Simulation summary

Task: estimate the HSE06 on r²SCAN geometries result for a Ga atom (bonded to 4 O; 3.48 Å from the defect) at an O vacancy (charge 0; the missing O was bonded to 2 Ga and 1 Zn; nearest metals Ga at 1.5 Å, Ga at 1.7 Å, Zn at 2.5 Å, Ga at 3.5 Å and Ga at 3.8 Å) in amorphous Ga-Zn mixed oxide with a molar Ga-to-Zn ratio of 1:1 (remark: such values missed their lab check; a learned potential made the glass).
Answer: C_Q(⁷¹Ga) 11.8 MHz

Task: estimate the r²SCAN with semicore states result for a Ga atom (bonded to 5 O at 1.89 to 2.05 Å) in amorphous In-Ga mixed oxide with a molar In-to-Ga ratio of 1:5 (pristine, quenched model 8) (remark: such values missed their lab check; a learned potential made the glass).
Answer: C_Q(⁷¹Ga) 17.0 MHz

Task: estimate the r²SCAN with semicore states result for a Ga atom (bonded to 4 O at 1.83 to 1.91 Å) in amorphous multicomponent oxide with In, Ga and Zn cations in a mole ratio of 1:4:1 (pristine, quenched model 5) (remark: such values missed their lab check; a learned potential made the glass; the sign means little, as η is near 1).
Answer: C_Q(⁷¹Ga) 16.9 MHz

Task: estimate the HSE06 on r²SCAN geometries result for a Ga atom (bonded to 4 O; 3.85 Å from the defect) at an O vacancy (charge +2; the missing O was bonded to 3 Ga; nearest metals Ga at 1.7 Å, Ga at 2.4 Å, Ga at 2.7 Å, Ga at 2.9 Å and Ga at 3.2 Å) in amorphous Ga-Zn oxide (Ga:Zn = 5:1) (remark: such values missed their lab check; a learned potential made the glass).
Answer: C_Q(⁷¹Ga) 26.4 MHz

Q: What does DFT-r2SCAN give for a Ga atom (bonded to 4 O; 3.56 Å from the defect) at an O vacancy with one H 2.1 Å away (charge -1; as H on metal; the missing O was bonded to 1 In, 1 Ga and 1 Zn; the metals nearest to the vacant site are Zn at 1.5 Å, Ga at 1.6 Å, In at 2.4 Å, Ga at 3.1 Å and Zn at 3.3 Å) in amorphous multicomponent oxide with In, Ga and Zn cations in a mole ratio of 1:3:2 (remark: such values missed their lab check; a learned potential made the glass; the structure isn't a minimum in HSE06; metals trap two of the electrons, and in HSE06 such forms are almost never as stable as charge +1)?
A: The C_Q(⁷¹Ga) is -8.3 MHz and the quadrupolar asymmetry parameter ηQ is 0.32.

Task: estimate the DFT-r2SCAN result for a Ga atom (bonded to 5 O; to 4 O without the defect; 3.13 Å from the defect) at interstitial H (charge +1; as a hydroxyl; nearest metals Zn at 2.4 Å, Zn at 2.5 Å, Zn at 2.5 Å, In at 2.6 Å and In at 3.0 Å) in amorphous multicomponent oxide with In, Ga and Zn cations in a mole ratio of 2:1:2 (remark: such values missed their lab check; a learned potential made the glass; includes a lasting rearrangement of the glass).
Answer: C_Q(⁷¹Ga) -22.1 MHz and quadrupolar asymmetry parameter ηQ 0.71

Task: estimate the LAK on r²SCAN geometries result for a Ga atom (bonded to 4 O; 3.29 Å from the defect) at interstitial H (charge -1; as a hydroxyl; nearest metals Zn at 2.4 Å, Ga at 2.4 Å, Zn at 2.4 Å, Zn at 2.7 Å and Ga at 3.1 Å) in amorphous In-Ga-Zn oxide (In:Ga:Zn = 2:1:3) (remark: such values missed their lab check; a learned potential made the glass; it may ionize in a larger cell; metals trap two of the electrons, and in HSE06 such forms are almost never as stable as charge +1; the sign means little, as η is near 1).
Answer: C_Q(⁷¹Ga) 7.5 MHz

Q: What does LAK on r²SCAN geometries give for a Ga atom (bonded to 4 O; 3.97 Å from the defect) at interstitial H (charge -1; as H on metal; nearest metals Ga at 1.7 Å, In at 2.1 Å, Zn at 3.5 Å, Ga at 3.6 Å and Ga at 3.8 Å) in amorphous multicomponent oxide with In, Ga and Zn cations in a mole ratio of 1:2:1 (remark: such values missed their lab check; a learned potential made the glass; usually not the lowest form at this charge; includes a lasting rearrangement of the glass)?
A: The C_Q(⁷¹Ga) is -11.3 MHz.